compound	case	method	remark	result
clean TiN(100)	bis(ethylcyclopentadienyl)ruthenium adsorbed on a full inhibitor layer of benzaldehyde (bound by benzaldehyde → benzaldehyde*; 2.2 per nm²), less one molecule per cell,, 1.78 nm² cell	transition-state theory on rev-vdW-DF2//r2SCAN+rVV10	not checked against measurements; with estimated vibrations	k_B T² d ln k_des/dT for molecular desorption at 250 °C 1.25 eV; log10(k_des/s⁻¹) for molecular desorption at 150 °C 3.3; log10(k_des/s⁻¹) for molecular desorption at 250 °C 6.2; log10(k_des/s⁻¹) for molecular desorption at 350 °C 8.1
methylated amorphous SiO2 (a model of SiOCH), with 2.8 Si-CH3 and 1.4 OH per nm², carrying the product of O-H* + Mo(MeCp)(CO)2(NO) → O-Mo(CO)2(NO)* + MeCpH	reaction Mo(CO)2(NO)* + H2 → Mo(CO)(NO)(H2)* + CO, 1.45 nm² cell, gas at 10 Pa	transition-state theory on r2SCAN+rVV10	not checked against measurements; a lower path may exist; one patch of a glass that a learned potential made; the slab may have a lower form	E_a(from adsorbed state, 250 °C) in the Arrhenius rate law 1.90 eV; log10 of the forward prefactor in s⁻¹ at 250 °C, with the adsorbed state as the initial state 13.0; log10 of the rate constant from the adsorbed state in s⁻¹ at 250 °C -5.4; decadic logarithm of the reverse reaction rate constant, k in s⁻¹, at 250 °C 5.7; log10 of the reaction probability at 250 °C -20.2
bare copper(111)	reaction AlH3(NMe3) → AlH3* + NMe3* (AlH3(NMe3) = trihydrido(trimethylamine)aluminium) at a full inhibitor layer of aniline (bound by aniline → C6H6N* + ½ H2; 5.4 per nm²), less one molecule per cell,, 1.48 nm² cell	r2SCAN+rVV10	includes a rearrangement of the surface	Al–N distance between the reacting atoms in the transition state 2.55 Å; Al–Cu distance between the reacting atoms in the transition state 2.82 Å; N–Cu distance between the reacting atoms in the transition state 4.21 Å
bare tungsten(110)	reaction C11H26NSi* + H2O → C11H27NSi + OH* at a full inhibitor layer of (dimethylamino)dimethyl(octyl)silane (bound by SiMe2(nOct)(NMe2) → SiC11H26N* + CH3*; 1.3 per nm²), 1.48 nm² cell	r2SCAN+rVV10	this method missed its lab check on layers' densities and losses; crowded by its periodic images; the products lie above the transition state	E_a from the adsorbed state 0.62 eV; apparent activation energy relative to the separated reactants 0.31 eV
amorphous HfO2 with 6.7 OH per nm²	reaction O-H* + InMe3 → O-InMe2* + CH4 (InMe3 = trimethylindium) at a full inhibitor layer of aniline (bound by aniline + OH* → C6H6N* + H2O; 4.2 per nm²), less one molecule per cell,, 1.19 nm² cell, gas at 10 Pa	transition-state theory on rev-vdW-DF2//r2SCAN+rVV10	not checked against measurements; one patch of a glass that a learned potential made; with estimated vibrations	E_a(from adsorbed state, 250 °C) in the Arrhenius rate law 0.42 eV; log10 of the rate constant from the adsorbed state in s⁻¹ at 250 °C 5.6; decadic logarithm of the reverse reaction rate constant, k in s⁻¹, at 250 °C -5.9; Arrhenius activation energy for product desorption into the gas phase at 250 °C 0.06 eV; log10 of the first-order rate constant for desorption of the gaseous product in s⁻¹ at 250 °C 12.3; log10 of the reaction probability at 250 °C -5.8
bare ruthenium(0001)	reaction Hf(MeCp)2Me2 → Hf(MeCp)Me2* + MeCp* (Hf(MeCp)2Me2 = dimethylbis(methylcyclopentadienyl)hafnium) at a full inhibitor layer of butanethiol (bound by BuSH → C4H9S* + ½ H2; 5.7 per nm²), less one molecule per cell,, 1.57 nm² cell	rev-vdW-DF2//r2SCAN+rVV10	not checked against measurements; from a constrained structure, not a true saddle	apparent activation energy relative to the separated reactants 5.24 eV; E_a from the adsorbed state 5.87 eV; shift of the transition-state energy by the inhibitor, inhibited less uninhibited surface, each at its best site 7.60 eV